Computed values

r2SCAN+U run on triclinic silver vanadium fluoride Ag₂V₂F₁₅ (space group #2) finished: cell volume per atom = 15.6 Å³ per atom
r2SCAN+rVV10 run on orthorhombic barium palladium zinc silicide BaPd₃ZnSi₄ (space group #63) finished: formation enthalpy = -0.50 eV per atom